Calculated properties

We ran PBEsol on CoNi4 (R-3m) and found that its D(E) averaged from about 0.2 eV below to about 0.2 eV above E_F is 1.333 states/eV per atom, its spin polarisation near the Fermi level is -75.15 %, its modulus of rigidity (Hill average) is 113.9 GPa, its E_VRH is 293.8 GPa, its stiffness matrix element C11 is 418.2 GPa and its stiffness matrix element C12 is 158.7 GPa.

When the (101) surface of Y2Sc4Sn3O2 (I4/mmm) (12.8 Å film) is calculated with HISS, the D(E) averaged from about 0.2 eV below to about 0.2 eV above E_F is 0.352 states/eV per atom.